First-principles data

[PBE0-D3(BJ)//ωB97X-D3(BJ)] the product complex of the gas-phase ligand exchange GaF3 + Al(CH3)3 → Ga(CH3)F2 + Al(CH3)2F, singlet (remark: not checked against measurements): enthalpy at 298 K with respect to the infinitely separated reactants = -314.1 kJ/mol
[rev-vdW-DF2] EtCpH adsorbed on Ru(0001), EtCpH: 1-ethylcyclopentadiene: zero-point energy change on adsorption (ΔZPE) = -0.05 eV, sum of net atomic Bader charges over the adsorbate = -0.35 e, ΔWF on adsorption, 1.02 nm² per adsorbate = -1.16 eV, highest harmonic vibrational frequency of the adsorbate = 3070 cm^-1